Crystal; Symmetry; Functional; Remark; Total magnetic moment per atom [μB per atom]
Mn2HfSe4; #12; r2SCAN+rVV10; -; 0.00
HgCd2BeTe4; #111; r2SCAN+rVV10; -; 0.00
Nb2Mn2Si; #12; r2SCAN; the magnetic order is undecided; 0.00
potassium telluride; #70; r2SCAN; -; 0.00
Sr3MnTc2O9; #15; r2SCAN+U; -; 0.00
Cr2Cd2C; #164; PBEsol; the magnetic order is undecided; 0.00
LaAu3Al4; #123; r2SCAN; -; 0.00
MoMn3As3; C2/m; r2SCAN+rVV10; the magnetic order is undecided; 0.05
Bi2Po2S; R-3m; r2SCAN+D4; -; 0.00
Cu3Be; Fm-3m; r2SCAN; -; 0.00
Mn3MoN4; R-3m; r2SCAN; -; 0.00
Fe2HfSe4; P-3m1; r2SCAN+rVV10; -; 0.00
MgAl2TeSe3; #62; r2SCAN+rVV10; -; 0.00
CsCr3O8; P-3m1; r2SCAN+U; -; 0.00
Co2PdZn2; #139; r2SCAN; the magnetic order is undecided; 0.71
Ni3GeS5; #61; r2SCAN+rVV10; the magnetic order is undecided; 0.22
Mn2GeTaSe6; P3m1; r2SCAN+rVV10; the magnetic order is undecided; 0.04
Ca2RuO5; #14; r2SCAN+rVV10; -; 0.00
CON2S2; #15; HSE06+D3; -; 0.00
Nb4V2Si5; #72; r2SCAN; -; 0.00
MnCuGe; #216; r2SCAN; -; 1.33
Ba3Cu2O5; #8; r2SCAN; -; 0.00
CoNi6Ga; #123; r2SCAN; -; 0.69
Ni12Ga7GeAs4; #187; r2SCAN; -; 0.00